## interstitial hydrogen near the interface between amorphous HfO2 and monolayer WSe2, 0.3 Å into the monolayer WSe2 from interface 1, bonded to 1 O at charge +1, bonded to 1 Hf at charge -1
HSE06+D3(BJ) results
remark: one site in one model; one charge is only metastable; this method missed its lab check
ε_vert(0 → -1) − E_VBM(monolayer WSe2): 0.33 eV
structural relaxation energy after vertical charging, q = 0 to q = -1: 0.34 eV
offset ΔQ of the potential energy minima in the configuration coordinate diagram, 0/-1: 2.0 amu^½ Å